First-principles data

1. underdense amorphous InGaZnO4 of density 4.75 g/cm³, In atom (bonded to 5 O; 2.65 Å from the defect) at interstitial H (charge -1; as a hydroxyl; nearest metals Ga at 2.4 Å, Zn at 2.6 Å, In at 2.6 Å, Ga at 3.0 Å and Ga at 3.1 Å): r²SCAN (remark: not checked against measurements; a learned potential made the glass; metals trap two of the electrons, and in HSE06 such forms are almost never as stable as charge +1; includes a lasting rearrangement of the glass; without the cell's charged background, about 0.2 eV higher per unit of positive charge; with the core hole its sign may differ) initial-state In 1s core-level binding energy shift relative to the In average in the defect-free film -0.27 eV, change in the atom's initial-state In 1s binding energy on introducing the defect 0.44 eV